compound & system & functional & remark & result \\
\hline
Mo–O bond cleavage in MoO₂(OH)-OMoO₂OH (a cluster model of MoO₃) by HF in aqueous solution & 1 M etchant, 3 more waters treated explicitly, bond from the metal to the incoming group forms first & ωB97M-V/C-PCM//B3LYP-D4 & this method missed its lab check; the metal has fewer neighbors than in many solids, so may react far more easily than its film; the metal may hold too few waters; ωB97M-V's barriers on metals are below measured ones; forms with a further bridge, which can be much lower, were left out & maximum Gibbs energy rise from the reactants or any minimum to a later transition state at 25 °C 44.0 kJ mol⁻¹; log₁₀(k_TST/s⁻¹) per bond (25 °C, [etchant] = 1 M) 5.1 \\
amorphous multicomponent oxide with In, Ga and Zn cations in a mole ratio of 2:1:3 & O atom (bonded to 4 Zn at 1.92 to 2.05 Å), defect-free quenched configuration #6 & LAK on r2SCAN geometries & such values missed their lab check; a learned potential made the glass & C_Q(¹⁷O) 2.43 MHz \\
H-terminated Si(111) & reaction Cl(g) + H* → HCl(g) (abstraction by a radical) at a surface Si atom, simulation cell of area 1.15 nm² & transition-state theory on HSE06-D3(BJ)//r2SCAN+rVV10 & r2SCAN+rVV10 missed its lab check on barriers; a lower path may exist; a state is metallic, and so sensitive to the k-mesh; its electronic state is in doubt; other bonds change too; the surface has already gained unpaired spins & base-10 logarithm of the forward reaction rate constant (s⁻¹) from the adsorbed complex at 400 °C 7.2; base-10 logarithm of the forward reaction rate constant (s⁻¹) from the adsorbed complex at 600 °C 8.7; base-10 logarithm of the forward reaction rate constant (s⁻¹) from the adsorbed complex at 800 °C 9.7; base-10 logarithm of the forward reaction rate constant (s⁻¹) from the adsorbed complex at 1000 °C 10.3 \\
sapphire (Al₂O₃) & hafnium-vacancy pair (Hf_Al–V_Al), charge 0, spin 1, about C1 symmetry, nucleus: O with 3 Al at 1.88 to 1.95 Å, with the most spin & HSE06 hybrid DFT & - & a_iso(¹⁷O) -25.0 MHz; anisotropic ¹⁷O hyperfine coupling constant b (A∥ = a + 2b) -61.6 MHz; ¹⁷O NQCC -13.2 MHz; EFG asymmetry parameter η 0.23; spin-up minus spin-down electron count in the atom's Voronoi cell 0.794 electrons; s-orbital spin population in the atom's PAW sphere 0.012 electrons \\